| Crystal | Symmetry | Theory | Result | experimental value |
|---|---|---|---|---|
| niobium mononitride (NbN) | P-6m2 | r2SCAN meta-GGA | mass density 8.23 g/cm3; cohesive energy per atom 6.82 eV/atom; Fermi-level density of states 0.293 per eV per atom | NbN (cubic, Fm-3m): density 8.47 g/cm³ (298 K); NbN (phase not stated): cohesive energy 7.51 eV per atom |
| Ca2Rb2Cs3Cl9 | I4/mmm | r2SCAN+rVV10 | computed energy band gap 5.2 eV | - |